Formula	Symmetry	Functional	Energy offset between the first and second valence bands [eV]
Lu2BaO4	Fd-3m	DFT (r2SCAN)	0.00
ZrNd2Se5	Pnma	DFT (r2SCAN)	0.22
C12H15Cl3	P-1	r2SCAN+rVV10	0.26
TlHCO2	Pnna	DFT (r2SCAN)	0.21
U3O8(OH)2	P-1	DFT (r2SCAN)	0.09
Ca3AsBr2Cl	P4/mmm	r2SCAN+rVV10	0.00
Cs3YB2O6	P-3m1	DFT (r2SCAN)	0.24
LiRbN2H4S2O6	P-1	DFT (r2SCAN)	0.00
Sr3CaPa2P6	C2/m	r2SCAN+rVV10	0.00
CeBa4S6	R-3c	r2SCAN+rVV10	0.00
Mg2CaCs3Cl9	P-3m1	r2SCAN+rVV10	0.00
C7H9N2O4P	P-1	r2SCAN+rVV10	0.03